{"compound": "alpha-W", "system": "(110) surface plane, 13.5 Å thick", "method": "PBE", "density of states within about 0.2 eV of the Fermi energy [states/eV per atom]": 0.615}
{"compound": "MoSiC2", "space_group": "P3m1, no. 156", "system": "(11-20) surface plane, 7.8 Å thick", "method": "r2SCAN", "density of states within about 0.2 eV of the Fermi energy [states/eV per atom]": 0.444}
{"compound": "GeIn2Te4", "space_group": "R3m", "method": "LDA", "density of states within about 0.2 eV of the Fermi energy [states/eV per atom]": 0.240}
{"compound": "HfCd", "system": "(110) surface slab, ~9 Å thick ({100} of the parent cubic lattice), outermost Cd replaced by Ga", "method": "r2SCAN", "density of states within about 0.2 eV of the Fermi energy [states/eV per atom]": 0.753}
{"compound": "FeNiB2", "space_group": "Pmn21, no. 31", "system": "(010) surface plane, 5.2 Å thick", "method": "PBEsol", "remark": "doubtful", "density of states within about 0.2 eV of the Fermi energy [states/eV per atom]": 0.937}
{"compound": "Ni6AuCu2Sn3", "space_group": "P-3m1, no. 164", "system": "(10-10) surface plane, 3.6 Å thick", "method": "r²SCAN+rVV10", "density of states within about 0.2 eV of the Fermi energy [states/eV per atom]": 0.605}
{"compound": "TiTaC", "space_group": "P3m1, no. 156", "method": "PBE", "density of states within about 0.2 eV of the Fermi energy [states/eV per atom]": 0.971, "average Fermi velocity [10⁵ m/s]": 2.663}
{"compound": "CaF2-type CoSi2", "system": "(311) surface plane, 8.0 Å thick", "method": "PBEsol", "density of states within about 0.2 eV of the Fermi energy [states/eV per atom]": 0.520}
{"compound": "WMoGeSi3", "space_group": "Amm2", "system": "(010) surface, 9.1 Å film", "method": "r²SCAN+rVV10", "density of states within about 0.2 eV of the Fermi energy [states/eV per atom]": 0.437}
{"compound": "Nb2CN", "space_group": "Imm2", "system": "(100) surface, 4.5 Å film", "method": "r2SCAN", "density of states within about 0.2 eV of the Fermi energy [states/eV per atom]": 0.720}
{"compound": "CSi7", "space_group": "P3m1, no. 156", "method": "WC", "density of states within about 0.2 eV of the Fermi energy [states/eV per atom]": 0.100}
{"compound": "NbSnS4", "space_group": "C2/m, no. 12", "system": "2D sheet, 1-layer", "method": "LDA", "density of states within about 0.2 eV of the Fermi energy [states/eV per atom]": 0.459}
{"compound": "Ta2NbCN2", "space_group": "Amm2, no. 38", "system": "(010) surface plane, 18.3 Å thick", "method": "PBEsol", "density of states within about 0.2 eV of the Fermi energy [states/eV per atom]": 0.381}
{"compound": "HfZrTiN3", "space_group": "P3m1, no. 156", "system": "(11-20) surface plane, 7.8 Å thick", "method": "PBEsol", "density of states within about 0.2 eV of the Fermi energy [states/eV per atom]": 0.533}
{"compound": "WMoSi4", "space_group": "Cmmm", "system": "(010) surface, 7.8 Å film", "method": "RPBE", "density of states within about 0.2 eV of the Fermi energy [states/eV per atom]": 0.454}
{"compound": "α-Sr2VO4", "system": "(001) surface plane, 12.6 Å thick", "method": "PBE", "density of states within about 0.2 eV of the Fermi energy [states/eV per atom]": 0.355, "spin polarization near the Fermi level [%]": 83.92, "highest spin moment of any atom [μ_B]": 0.571}